First-principles data

| compound | space group | system | theory | remark | result | measured |
|---|---|---|---|---|---|---|
| WMoSe2Te2 | P-6m2 | P substituting for Se, 1 in 8 | rev-vdW-DF2 | - | cell length a 3.423 angstrom; lattice constant c 13.31 angstrom; doped-site bond distance d_avg, averaged over the 3 nearest neighbours 2.440 angstrom; relative variation of the volume per atom -1.515 % | - |
| Ru3Rh | No. 187 | Au(Ru) defect (next to 12 Ru), -0.5% equibiaxial strain parallel to (0001), Au doping level 16.7% | r2SCAN meta-GGA | - | N(E) within ~0.4 eV of EF 1.028 states/eV per atom | - |
| rock-salt lead monotelluride (001) surface | - | t_film = 19.3 Å | PET-OMat-S (machine-learned potential) | - | surface energy per unit area 0.11 J/m^2 | - |
| NiS | P-3m1 | neutral S-on-Ni antisite, 36-atom cell, S-rich | PET-OMat-S (machine-learned potential) | - | defect formation energy 2.20 eV | - |
| LaYTa2O8 | No. 8 | - | DFT (PBEsol) | - | CBM effective mass 1.30 mₑ | - |
| MgZnO2 | No. 156 | P(O) defect (next to 3 Mg and 1 Zn), 1 in every 18 substituted | DFT (PBE) | - | cell length a 3.335 angstrom; lattice constant c 5.307 angstrom; doped-site bond distance d_avg, averaged over the 4 nearest neighbours 2.365 angstrom; relative variation of the volume per atom 4.129 % | - |
| indium(II) selenide (InSe) | No. 160 | - | GLLB-SC | - | computed electronic band gap 0.86 eV | band gap = 1.25 eV (γ, single crystal, 298 K, PL peak energy, exfoliated multilayer flake about 20 nm thick, photoluminescence) |
| Pb2SnS3 | No. 11 | - | optB86b-vdW | doubtful: it includes the strain energy of another functional's geometry | formation energy -0.64 eV/atom | - |
| InGaAl2O6 | R3 | - | DFT (PBEsol) | - | bulk modulus B0 179 GPa | - |
| In5NP2As2 | R3m | - | PET-OMat-S (machine-learned potential) | - | volume per atom 25.5 Å^3/atom | - |
| CaHfO2F2 (11-20) surface | No. 160 | t_film = 5.5 Å | DFT (PBEsol) | - | electron affinity 2.62 eV | - |
| alpha-elemental iron (110) surface | - | t_film = 9.8 Å | SevenNet-0 (machine-learned potential) | - | surface energy per unit area 1.19 J/m^2 | Fe (Im-3m): mean surface energy = 1.95 J/m² (in ultra high vacuum or helium) |